{"formula": "the reaction SiCl3N(CH3)2* → SiCl2N(CH3)2* + Cl* on Si-terminated HfSi(210) (axes b < c < a)", "xc": "rev-vdW-DF2", "remark": "this method missed its lab check", "energy barrier for the surface reaction from the adsorbed initial state [eV]": 0.11, "apparent activation energy relative to the gas-phase reactant [eV]": -0.81}
{"formula": "aqueous oxidation of the Ge-Ge bond of Ge(OH)2-Ge on an edge of a ten-atom cage cut from germanium and capped with H, as on a (100) face (a cluster model of germanium) by peracetic acid", "case": "3 further explicit waters, etchant at 1 mol/L, multistep oxidation", "xc": "ωB97M-V/SMD//B3LYP-D4", "remark": "this method missed its lab check; probably too high, as this functional overestimates saddles with a long O-O bond", "Gibbs energy of the third transition state relative to the separated reactants (2 Ge-O bonds form, Ge-Ge breaks and O-O breaks, 25 °C) [kJ/mol]": 98.2}
{"formula": "monoclinic InAl7N8", "sg": "Cm", "case": "Li_In, an ordered alloy", "xc": "r2SCAN", "remark": "this charge state isn't settled", "Q_Bader(Li), q = +3 [e]": 0.87, "Q_Bader(Li), q = -2 [e]": 0.87}
{"formula": "amorphous multicomponent oxide with In, Ga and Zn cations in a mole ratio of 5:1:6", "case": "O atom (neighbours Zn at 1.96 Å (which has 4 O), Zn at 1.98 Å (4 O), Zn at 2.03 Å (4 O), In at 2.20 Å (5 O); 2.44 Å from the defect) at an O vacancy (charge 0; the missing O was bonded to 2 In and 2 Zn; nearest metals In at 1.6 Å, In at 1.9 Å, Zn at 2.3 Å, Zn at 2.7 Å and Zn at 2.9 Å)", "xc": "r²SCAN ΔSCF", "remark": "not checked against measurements; a learned potential made the glass", "O 1s core-level binding energy shift relative to the O average in the defect-free film [eV]": 0.56}
{"formula": "Si(100)-(2×1), with one NH2 and one H on each dimer, and every NH2 on the same side of the row", "case": "band of the C-C stretch of CH3 bonded to C (mixed with the rock of CH3 bonded to C; the higher in wavenumber of 2 such; one mode per cell) at the reacting site after the step N-H* + Hf(NEtMe)4 → N-Hf(NEtMe)3* + HNEtMe, 1.2 nm² cell", "xc": "r²SCAN+rVV10", "remark": "the product may have lower forms", "mean bond distance of the stretching bonds [angstrom]": 1.529, "Cartesian IFC between the bonded atoms in the bond direction [eV/Å²]": 16.7, "participation of the named motion in the band [%]": 33}
{"formula": "GaN(0001) (0.75 ML NH2 and 0.25 ML NH3 filling the Ga top sites) + 3.8 HCl adsorbed per nm²", "case": "removal of one surface atom as NH3(g), 1.05 nm² cell", "xc": "rev-vdW-DF2//r²SCAN+rVV10", "remark": "not checked against measurements; a rebuilt layer, which a real surface needn't reach; an upper bound; the polar slab has an unscreened field", "removal energy of the most easily removed site found, with surface species providing any ligands [eV]": 0.64}
{"formula": "hexagonal WC", "sg": "P-6m2", "case": "B bound to the W vacancy, B next to 2 C", "xc": "r2SCAN", "remark": "not checked against measurements", "binding energy of interstitial boron to the vacancy excluding ZPE (positive for attraction) [eV]": 1.85, "ZPE-corrected binding energy of interstitial boron to the vacancy (positive for attraction) [eV]": 1.87}
{"formula": "GaF3 bulk phase", "sg": "R-3c", "case": "etch reaction GaF3(s) + CO(g) → GaF3(CO)(g)", "xc": "HSE06-D3(BJ)//r²SCAN+rVV10", "remark": "only r2SCAN+rVV10 has a lab check's verdict", "overall ΔE per removed atom [eV]": 1.98}
{"formula": "rutile SnO2", "sg": "P42/mnm", "case": "C on O's site, net spin 0 μB at charge 0 and 1 μB at charge -1", "xc": "HISS", "remark": "one charge is never the lowest (negative U); a lower electronic state was found", "mass-weighted atomic displacement between the relaxed 0 and -1 charge states [amu^½ Å]": 2.02, "max. atomic displacement, 0/-1 [angstrom]": 0.09}
{"formula": "a-Ga2O3", "case": "Ga atom (with a share of the trapped electrons; neighbours O at 1.89, 1.92 and 1.98 Å; nearest metal Ga at 2.50 Å; 4.75 Å from the defect) at interstitial H (charge -1; as a hydroxyl; nearest metals Ga at 2.4 Å, Ga at 2.4 Å, Ga at 2.9 Å, Ga at 3.3 Å and Ga at 3.4 Å)", "xc": "HSE06 on r²SCAN geometries", "remark": "such values missed their lab check; a learned potential made the glass; metals trap two of the electrons; includes a lasting rearrangement of the glass", "nuclear quadrupole coupling constant C_Q of ⁷¹Ga [MHz]": -34.3, "electric-field-gradient (EFG) asymmetry η": 0.41}
{"formula": "fluorite CaF2", "case": "Va_F, net spin 1 μB at charge 0 and 0 μB at charge -1", "xc": "HSE06", "remark": "such barriers missed their lab check, and real ones can be far lower", "classical electron capture barrier at charge 0 from the configuration coordinate diagram [eV]": 0.02, "Marcus electron-capture barrier, q = 0 [eV]": 0.02}
{"formula": "m-HfO2", "case": "W_Hf–Ca_Hf complex, charge -2, spin 1, about C1 symmetry, nucleus: Hf with 7 O at 2.06 to 2.25 Å, 3.41 Å from the atom with the most spin", "xc": "DD-PBE0 on HSE06 geometries", "remark": "hardly checked against measurements for such a metal; the isotropic part lacks core polarization", "A_iso(¹⁷⁷Hf) [MHz]": 7.27, "¹⁷⁷Hf anisotropic hyperfine parameter b (A∥ = a + 2b) [MHz]": -0.22}
{"formula": "cubic GaAs", "sg": "F-43m", "case": "Bi substituting for As at an undissociated screw dislocation, Burgers vector 1/2⟨110⟩, line along ⟨110⟩, core structure: glide set, reconstructed with a double period, one defect per 16.0 Å of line", "xc": "HSE06 on r²SCAN geometries", "remark": "the same calculation in r2SCAN missed its lab check in Si", "binding energy to the dislocation in charge state 0 (positive = attractive) [eV]": 0.51}
{"formula": "P21/c-phase ZrO2 with 6.25% of the cation sites taken by Sc and 3.12% of the anion sites taken by H", "case": "stress-free, one quasi-random Zr30Sc2O62H2 cell", "xc": "r²SCAN+rVV10", "cell angle beta [deg]": 99.4, "volume per cation site [Å³]": 34.99}
{"formula": "amorphous multicomponent oxide with In, Ga and Zn cations in a mole ratio of 2:1:2", "case": "Zn atom (bonded to 4 O; 3.26 Å from the defect) at interstitial H (charge -1; as H on metal; nearest metals In at 1.8 Å, In at 2.0 Å, Zn at 2.4 Å, Zn at 2.7 Å and In at 3.2 Å)", "xc": "LAK on r²SCAN geometries", "remark": "such values missed their lab check; a learned potential made the glass; usually not the lowest form at this charge", "⁶⁷Zn C_Q [MHz]": -10.1}
{"formula": "reaction Cl2* → 2 Cl* on Si-terminated C49-TiSi2(021) (axes a < c < b)", "xc": "harmonic transition-state theory on rev-vdW-DF2", "remark": "this method missed its lab check on barriers; no saddle, as the path falls straight to the products; a reactant or product has no intact minimum", "log10 of the reverse rate coefficient in s⁻¹ per surface site at 300 °C, for unit coverages of the reacting species": -25.1}
{"formula": "amorphous In-Zn oxide (In:Zn = 5:1)", "case": "In atom (bonded to 6 O; 3.89 Å from the defect) at interstitial H (charge -1; as H on metal; nearest metals In at 1.8 Å, In at 2.2 Å, In at 2.8 Å, In at 3.0 Å and In at 3.3 Å)", "xc": "LAK on r²SCAN geometries", "remark": "such values missed their lab check, which had only other elements; a learned potential made the glass; the structure isn't a minimum in HSE06; usually not the lowest form at this charge; the sign means little, as η is near 1", "¹¹⁵In quadrupole coupling C_Q (eQV_zz/h) [MHz]": -214}
{"formula": "gas-phase insertion pathway from MoO2Cl2 + GeH2 to MoO2(GeH2Cl)Cl", "xc": "ωB97M-V//ωB97X-D3(BJ)", "remark": "this method missed its lab check on transition metals' reaction enthalpies", "enthalpy of reaction at 298 K [kJ mol⁻¹]": -130.9, "Δ_rG(100 °C, 1 bar) [kJ mol⁻¹]": -77.2, "Δ_rG(200 °C, 1 bar) [kJ mol⁻¹]": -61.9, "Δ_rG(300 °C, 1 bar) [kJ mol⁻¹]": -46.5, "Δ_rG(400 °C, 1 bar) [kJ mol⁻¹]": -31.2}
{"formula": "(101) surface of α-cristobalite SiO2 with 4.9 Q³ silanols/nm²", "case": "band of the bend of OH bonded to Si (mixed with the Si-O stretch of OH bonded to Si; motion of the slab's own bonds; the lower in wavenumber of 2 such; 2 modes per cell) at the reacting site before the step O-HfCl3* + Me2NNH2 → O-HfCl2(NHNMe2)* + HCl (earlier: HfCl4 binds at O-H and loses Cl as HCl), 1.6 nm² cell", "xc": "r²SCAN+rVV10", "remark": "such values missed their lab check in r2SCAN+rVV10; less sure, as it couples to atoms that were held", "intensity-weighted band centre (harmonic) [1/cm]": 860}
{"formula": "gaseous MnCp(CO)(NCMe)⁺", "case": "cation of: (acetonitrile)(carbonyl)(cyclopentadienyl)manganese", "xc": "ωB97M-V//ωB97X-D3(BJ)", "remark": "a ground state's spin is unsure", "ground-state 2S + 1 value": 6}
{"formula": "hexagonal HfB2", "sg": "P6/mmm", "case": "Ta solute, rich limits set by the pure elements or spontaneous vacancies, ignoring other compounds", "xc": "RPBE on r²SCAN geometries", "remark": "not checked against measurements; may not be converged with the cell's size; this route is in doubt", "activation energy for interstitial diffusion at equilibrium under Hf-rich conditions, referenced to the most stable site [eV]": 14.70, "activation energy for interstitial diffusion at equilibrium under B-rich conditions, referenced to the most stable site [eV]": 17.63}
{"formula": "gas-phase ligand exchange Co(Me-amd)2 + Al(CH3)3 → Co(Me-amd)(CH3) + Al(Me-amd)(CH3)2", "case": "Me-amd: N,N'-dimethylacetamidinate", "xc": "ωB97X-D3(BJ)", "R_Co–N (reacting bond in reactant 1) [angstrom]": 2.03, "MBO(Co–N) for the reacting bond in the first reactant": 1.08, "q(Co) (Hirshfeld, reactant 1) [e]": 0.37, "reacting Al-C bond distance in reactant 2 [angstrom]": 1.96, "Mayer bond order of the second reactant's reacting aluminum–carbon bond": 1.05, "aluminum partial charge in reactant 2 (Hirshfeld scheme) [e]": 0.59}
{"formula": "(001)-oriented polar orthorhombic Hf0.5Zr0.5O2 (space group Pca2_1) between short-circuited titanium-terminated TiN(111) electrodes", "case": "8 cation planes thick, ordered alloy, rock-salt TiN strained to fit the film, abrupt single-domain model, polarization counted from cubic fluorite, with 1/6 O added for each outermost cation at its top interface, polarized away from the top interface", "xc": "PBEsol on r²SCAN+rVV10 geometries", "remark": "the same calculation in HSE06 missed its lab check; the film became distorted at an interface", "electron barrier Φ_e at the interface with negative bound polarization charge [eV]": 0.74, "n-type SBH (polarization into the interface) [eV]": 0.33}
{"formula": "Mo", "sg": "Im-3m", "case": "ordered alloy with Cr on 1 of 16 Mo sites, neutral Mo15Cr cell of symmetry Pm-3m, in tension along [100], other stresses relaxed", "xc": "r2SCAN", "remark": "run without spin, though a magnetic state lies lower at the highest stress", "volume change at 1% tensile strain [%]": 0.5, "volume change at 2.5% tensile strain [%]": 1.3, "volume change at 5% tensile strain [%]": 2.6, "volume change at 7.5% tensile strain [%]": 3.7, "volume change at 10% tensile strain [%]": 4.7, "volume change at 11.2% tensile strain [%]": 5.0}
{"formula": "rearranged form of amorphous Al2O3 with F, then modified (O replaced by 2 F: 1.8 per nm²)", "case": "recoil ejection of AlF from the surface, kick along the outward normal to the group AlF as a whole, which has 1 Al-O and 3 Al-F bonds to the surface and whose Al lies 1.46 Å below the highest atom, 1.11 nm² cell at 0 K, one trajectory after a recoil of 13.15 eV", "xc": "r²SCAN molecular dynamics", "remark": "a learned potential made the glass", "potential energy change ΔV at 100.76 fs along the trajectory [eV]": 9.76, "potential energy change ΔV at 121.87 fs along the trajectory [eV]": 9.74}
{"formula": "monoclinic InGaZnO4", "sg": "P2/m", "case": "O_i–Al_Ga complex, with its cations ordered, net spin 1 μB at charge -1 and 0 μB at charge -2, in a metastable form at charge -2", "xc": "DD-r²SCAN", "remark": "one charge is never the lowest (negative U); the pair isn't bound at some charges; one vibration describes it poorly; such barriers missed their lab check, and real ones can be far lower", "classical electron capture barrier at charge -1 from the configuration coordinate diagram [eV]": 0.16, "Marcus electron-capture barrier, q = -1 [eV]": 0.06, "Marcus barrier for valence-band hole capture by the -2 charge state [eV]": 0.24}
{"formula": "AlN", "case": "S_N–Li_Al complex, in its lowest form at each charge", "xc": "HSE06", "remark": "not checked against measurements", "lowest eigenvalue of the elastic dipole tensor in charge state +1, with the Fermi level at the VBM (positive for lattice expansion) [eV]": 15.9, "intermediate principal value of the elastic dipole tensor (positive = expansive) for charge state +1, Fermi level at the VBM [eV]": 16.0, "largest eigenvalue of the defect force-dipole tensor at charge +1, with the Fermi level at the valence band edge (positive when the defect expands the lattice) [eV]": 20.3}
{"formula": "oxygen vacancy (V_O) close to the interface between amorphous Al2O3 and amorphous SiO2", "case": "6.1 Å into the amorphous SiO2 from interface 1, total charge 0, reaction: among the atoms of Si-Si + HF, a step that breaks F-H and forms Si-H and Si-F", "xc": "HSE06", "remark": "one path at one site in one model; may include a change elsewhere in the stack; not checked against measurements", "relative energy of the final state (zero: separated neutral site and HF gas molecule) [eV]": -4.22}
{"formula": "clean Pt(111)", "case": "C atom (in CH3; bonded to 3 H, and to Pt of the surface; one of 2 alike) of reacted InMe3 (split into CH3In (on Pt) and 2 × CH3 (on Pt)), coverage 0.94 per nm²", "xc": "r²SCAN ΔSCF on r²SCAN+rVV10 geometries", "remark": "its lab check passed, but had no case like this; other products may be lower", "BE(C 1s) relative to the Fermi edge with single-line experimental calibration [eV]": 283.02}
{"formula": "the transition state of the gas-phase addition MoO2(acac)2 + BCl3 → MoO(BCl2O)(acac)2Cl", "case": "singlet path, step 2 of 2; acac: acetylacetonate", "xc": "ωB97X-D3(BJ)", "length of the B–Cl bond that is cleaved in the reaction [angstrom]": 2.29, "B-Cl Mayer bond order (bond broken by the reaction)": 0.36, "r(Mo–Cl) for the bond made in the reaction [angstrom]": 2.48, "MBO(Mo–Cl) for the bond formed during the reaction": 0.85, "r(B–O) for the bond made in the reaction [angstrom]": 1.38, "MBO(B–O) for the bond formed during the reaction": 1.13}
{"formula": "tetragonal GeSi3", "sg": "P-4m2", "case": "Bi_Ge, an ordered alloy", "xc": "DD-RSH-CAM", "remark": "spin-orbit coupling matters here, and is left out; a less sure level; may be too deep; this method missed its lab check", "donor ionization energy (+1/0) [eV]": 0.18}
{"formula": "hexagonal Re", "sg": "P63/mmc", "case": "vacancy-mediated migration of zinc, on Re's site, paired with a vacancy of Re", "xc": "RPBE on r²SCAN geometries", "remark": "not checked against measurements", "3D migration barrier [eV]": 1.73, "highest saddle-point energy for solute jumps, relative to the most stable solute–vacancy pair [eV]": 1.14, "solute–vacancy binding enthalpy at 0 K (positive when the pair is bound) [eV]": 0.21}